compound & symmetry & case & theory & remark & mean Fermi speed [10⁵ m/s] \\
\hline
AuCu3-type In$_{3}$Y & Pm$\bar{3}$m, cubic & under 2 GPa pressure & PBEsol & doubtful & 7.063 \\
InPd$_{2}$Au & P$\bar{3}$m1, trigonal & - & PBEsol & doubtful & 6.430 \\